reaction Ru(CH3)Cp(CO)2(g) + 3 N2H4(g) → Ru(s) + 6 HCN(g) + 2 CO(g) + 7 H2(g)
functional: optB88-vdW//rev-vdW-DF2
remark: this method missed its lab check, putting depositions too far uphill
reaction energy without zero-point or thermal corrections: 7.89 eV
ΔG at 200 °C with each gas at 1 bar: -1.42 eV
ΔG at 300 °C with each gas at 1 bar: -2.95 eV
ΔG at 400 °C with each gas at 1 bar: -4.49 eV